Calculations on an ordered monolayer of the alcohol C12H26O (R-OH → RO* + ½ H2, R = dodecyl) on unmodified gold (111) (3.92 molecules per nm², 2 per cell) with r2SCAN+rVV10 on rev-vdW-DF2 geometries (remark: this kind of calculation missed its lab check; such changes were mostly too negative; without the herringbone reconstruction) yield a change in work function after coating (Δφ) of -0.63 eV. Calculations on an ordered monolayer of the phosphonic acid C6H7O3P (R-PO(OH)2 → RPO3H* + H*, R = phenyl, H* on a surface anion) on bare wurtzite ZnO(10-10) (3.98 molecules per nm², 2 per cell) with r2SCAN+rVV10 on rev-vdW-DF2 geometries (remark: this kind of calculation missed its lab check; such changes were mostly too negative; protons moved, so the layer isn't quite the equation's product) yield a ΔΦ (vacuum level shift, no band bending) of -0.48 eV. Calculations on an ordered monolayer of the carboxylic acid C13H26O2 (R-COOH → RCOO* + ½ H2, R = dodecyl) on bare TiC(100) (5.36 molecules per nm², 1 per cell) with BEEF-vdW on rev-vdW-DF2 geometries (remark: this kind of calculation missed its lab check; such changes were mostly too negative) yield a change in work function after coating (Δφ) of -0.20 eV. Calculations on an ordered monolayer of the amine C8H19N (R-NH2 → RNH2*, R = octyl) on bare β-Ga2O3(010) (4.37 molecules per nm², 3 per cell) with r2SCAN+rVV10 on rev-vdW-DF2 geometries (remark: this kind of calculation missed its lab check; such changes were mostly too negative; includes a rearrangement of the surface) yield a ΔΦ (vacuum level shift, no band bending) of -2.52 eV. With optB88-vdW on rev-vdW-DF2 geometries, we obtain for an ordered monolayer of the carboxylic acid C3H6O2 (R-COOH → RCOO* + H*, R = ethyl, H* on a surface anion) on bare rutile TiO2(110) (3.49 molecules per nm², 2 per cell) (remark: this kind of calculation missed its lab check; sensitive to the slab's thickness; such changes were mostly too negative; protons moved, so the layer isn't quite the equation's product) a ΔΦ (vacuum level shift, no band bending) of -1.89 eV. Calculations on an ordered monolayer of the thiol C12H26S (R-SH → RS* + ½ H2, R = dodecyl) on bare Ni(111) (4.81 molecules per nm², 1 per cell) with r2SCAN+rVV10 on rev-vdW-DF2 geometries (remark: this kind of calculation missed its lab check; such changes were mostly too negative) yield a change in work function after coating (Δφ) of -1.42 eV. Calculations on an ordered monolayer of the alkyne C6H10 (R-C≡CH → RCC* + ½ H2, R = butyl) on clean (110) facet of RuAl (3.99 molecules per nm², 1 per cell) with rev-vdW-DF2 (remark: this kind of calculation missed its lab check; r2SCAN+rVV10's magnetism here may be an artefact; such changes were mostly too negative) yield a change in work function after coating (Δφ) of -0.76 eV. Calculations on an ordered monolayer of the phosphonic acid C8H19O3P (R-PO(OH)2 → RPO3H* + ½ H2, R = octyl) on unmodified platinum (111) (3.75 molecules per nm², 1 per cell) with rev-vdW-DF2 (remark: this kind of calculation missed its lab check; such changes were mostly too negative) yield a change in work function after coating (Δφ) of -1.80 eV. With rev-vdW-DF2, we obtain for an ordered monolayer of the phosphonic acid C7H9O3P (R-PO(OH)2 → RPO3H* + ½ H2, R = benzyl) on bare Ir(111) (4.49 molecules per nm², 2 per cell) (remark: this kind of calculation missed its lab check; such changes were mostly too negative) a change in work function after coating (Δφ) of -2.19 eV. With optB88-vdW on rev-vdW-DF2 geometries, we obtain for an ordered monolayer of the alcohol C10H5F17O (R-OH → RO* + H*, R = 1H,1H,2H,2H-perfluorodecyl, H* on a surface anion) on bare tetragonal SrTiO3(001), SrO-ended (1.65 molecules per nm², 1 per cell) (remark: this kind of calculation missed its lab check; such changes were mostly too negative) a ΔΦ (vacuum level shift, no band bending) of 0.39 eV. Calculations on an ordered monolayer of the phosphonic acid C6H7O3P (R-PO(OH)2 → RPO3H* + ½ H2, R = phenyl) on unmodified niobium (110) (5.21 molecules per nm², 2 per cell) with optB88-vdW on rev-vdW-DF2 geometries (remark: this kind of calculation missed its lab check; such changes were mostly too negative; noisy by about 0.05 eV; a packing that reacted further is lower, so the layer may not last) yield a change in work function after coating (Δφ) of -2.62 eV. Calculations on an ordered monolayer of the phosphonic acid C11H25O3P (R-PO(OH)2 → RPO3H* + H*, R = undecyl, H* on a surface anion) on bare AlN(10-10) (4.32 molecules per nm², 2 per cell) with rev-vdW-DF2 (remark: this kind of calculation missed its lab check; such changes were mostly too negative; protons moved, so the layer isn't quite the equation's product; the molecules pull a cation off the surface, and may etch it) yield a ΔΦ (vacuum level shift, no band bending) of -0.71 eV. Calculations on an ordered monolayer of the thiol C11H25NS (R-SH → RS* + ½ H2, R = 11-aminoundecyl) on bare Cu(100) (3.94 molecules per nm², 1 per cell) with rev-vdW-DF2 (remark: this kind of calculation missed its lab check; without the metal adatoms that real thiolates bind; such changes were mostly too negative) yield a change in work function after coating (Δφ) of -2.58 eV. With rev-vdW-DF2, we obtain for an ordered monolayer of the phosphonic acid C8H19O3P (R-PO(OH)2 → RPO3H* + H*, R = octyl, H* on a surface anion) on bare MgO(100) (3.25 molecules per nm², 2 per cell) (remark: this kind of calculation missed its lab check; such changes were mostly too negative) a ΔΦ (vacuum level shift, no band bending) of 0.98 eV. With optB88-vdW on rev-vdW-DF2 geometries, we obtain for an ordered monolayer of the aminosilane C15H35NOSi (O-H* + R-SiMe2(NMe2) → O-SiMe2R* + HNMe2, R = 11-hydroxyundecyl) on 4H-SiC(0001) slab whose top Si atoms each carry one OH (2.04 molecules per nm², 1 per cell) (remark: this kind of calculation missed its lab check; on the hexagonally stacked one of this polytype's two terraces; such changes were mostly too negative; the uncoated slab has two close forms, which differ in work function; the reference surface relaxed to a lower form) a ΔΦ (vacuum level shift, no band bending) of 0.17 eV. Calculations on an ordered monolayer of the thiol C6H6S (R-SH → RS* + ½ H2, R = phenyl) on bare CoSi2(111), ending in a Si-Co-Si trilayer (4.1 molecules per nm², 2 per cell) with optB88-vdW on rev-vdW-DF2 geometries (remark: this kind of calculation missed its lab check; such changes were mostly too negative; noisy by about 0.05 eV) yield a change in work function after coating (Δφ) of -1.72 eV. Calculations on an ordered monolayer of the sulfonic acid C18H38O3S (R-SO3H → RSO3* + H*, R = octadecyl, H* on a surface anion) on clean (10-10) facet of GaN (3.04 molecules per nm², 1 per cell) with optB88-vdW on rev-vdW-DF2 geometries (remark: this kind of calculation missed its lab check; such changes were mostly too negative) yield a ΔΦ (vacuum level shift, no band bending) of -0.43 eV. With r2SCAN+rVV10 on rev-vdW-DF2 geometries, we obtain for an ordered monolayer of the thiol C4H10S (R-SH → RS* + H*, R = butyl, H* on a surface anion) on clean rutile GeO2 (110) surface (2.8 molecules per nm², 1 per cell) (remark: this kind of calculation missed its lab check; sensitive to the slab's thickness; such changes were mostly too negative) a ΔΦ (vacuum level shift, no band bending) of -1.76 eV. With r2SCAN+rVV10 on rev-vdW-DF2 geometries, we obtain for an ordered monolayer of the thiol C11H24OS (R-SH → RS* + ½ H2, R = 11-hydroxyundecyl) on bare Ag(111) (4.63 molecules per nm², 1 per cell) (remark: this kind of calculation missed its lab check; without the metal adatoms that real thiolates bind; such changes were mostly too negative) a change in work function after coating (Δφ) of -0.15 eV. With BEEF-vdW on rev-vdW-DF2 geometries, we obtain for an ordered monolayer of the sulfonic acid C12H26O3S (R-SO3H → RSO3* + H*, R = dodecyl, H* on a surface anion) on bare RuO2(110) (2.55 molecules per nm², 1 per cell) (remark: this kind of calculation missed its lab check; r2SCAN+rVV10's magnetism here may be an artefact; such changes were mostly too negative; without spin, though the layer may be magnetic) a change in work function after coating (Δφ) of -0.98 eV. With BEEF-vdW on rev-vdW-DF2 geometries, we obtain for an ordered monolayer of the phosphonic acid C10H6F17O3P (R-PO(OH)2 → RPO3H* + ½ H2, R = 1H,1H,2H,2H-perfluorodecyl) on unmodified palladium (111) (2.54 molecules per nm², 1 per cell) (remark: this kind of calculation missed its lab check; r2SCAN+rVV10's magnetism here may be an artefact; such changes were mostly too negative; without spin, though the layer may be magnetic) a change in work function after coating (Δφ) of 0.63 eV. With BEEF-vdW on rev-vdW-DF2 geometries, we obtain for an ordered monolayer of the carboxylic acid C3H6O2 (R-COOH → RCOO* + ½ H2, R = ethyl) on bare NiAl(110) (3.46 molecules per nm², 2 per cell) (remark: this kind of calculation missed its lab check; such changes were mostly too negative) a change in work function after coating (Δφ) of -1.63 eV. With rev-vdW-DF2, we obtain for an ordered monolayer of the thiol C6H5F9S (R-SH → RS* + H*, R = 1H,1H,2H,2H-perfluorohexyl, H* on a surface anion) on bare rutile SnO2(110) (2.33 molecules per nm², 1 per cell) (remark: this kind of calculation missed its lab check; sensitive to the slab's thickness; such changes were mostly too negative) a ΔΦ (vacuum level shift, no band bending) of -0.16 eV. With optB88-vdW on rev-vdW-DF2 geometries, we obtain for an ordered monolayer of the thiol C12H26S (R-SH → RS* + ½ H2, R = dodecyl) on clean (100) facet of ZrN (4.77 molecules per nm², 1 per cell) (remark: this kind of calculation missed its lab check; such changes were mostly too negative; noisy by about 0.05 eV) a change in work function after coating (Δφ) of 0.93 eV. With r2SCAN+rVV10 on rev-vdW-DF2 geometries, we obtain for an ordered monolayer of the phosphonic acid C11H25O4P (R-PO(OH)2 → RPO3H* + ½ H2, R = 11-hydroxyundecyl) on bare Ta(110) (5.21 molecules per nm², 2 per cell) (remark: this kind of calculation missed its lab check; such changes were mostly too negative) a change in work function after coating (Δφ) of -2.10 eV. With BEEF-vdW on rev-vdW-DF2 geometries, we obtain for an ordered monolayer of the phosphonic acid C6H2F5O3P (R-PO(OH)2 → RPO3H* + ½ H2, R = pentafluorophenyl) on bare TiN(100) (2.8 molecules per nm², 1 per cell) (remark: this kind of calculation missed its lab check; such changes were mostly too negative) a change in work function after coating (Δφ) of 1.10 eV. Calculations on an ordered monolayer of the sulfonic acid C6H6O3S (R-SO3H → RSO3* + ½ H2, R = phenyl) on unmodified aluminum (111) (4.15 molecules per nm², 2 per cell) with r2SCAN+rVV10 on rev-vdW-DF2 geometries (remark: this kind of calculation missed its lab check; such changes were mostly too negative; a thicker slab binds a little more weakly) yield a change in work function after coating (Δφ) of -1.85 eV. With rev-vdW-DF2, we obtain for an ordered monolayer of the carboxylic acid C13H10O2 (R-COOH → RCOO* + ½ H2, R = biphenyl-4-yl) on unmodified cobalt (0001) (3.17 molecules per nm², 1 per cell) (remark: this kind of calculation missed its lab check; such changes were mostly too negative) a change in work function after coating (Δφ) of -1.32 eV. Calculations on an ordered monolayer of the amine C4H11N (R-NH2 → RNH2*, R = butyl) on unmodified rhenium (0001) (3.81 molecules per nm², 1 per cell) with r2SCAN+rVV10 on rev-vdW-DF2 geometries (remark: this kind of calculation missed its lab check; such changes were mostly too negative) yield a change in work function after coating (Δφ) of -2.79 eV.